Simulation summary

crystal; symmetry; case; functional; calculated VBM–CBM gap [eV]
Cr2AlNbSe6; R3; -0.75% biaxial strain in the (0001) plane; HSE; 0.00
Ca1 P2 Zn2; P-3m1, no. 164; +3% biaxial strain in the (10-10) plane; PBE0; 1.87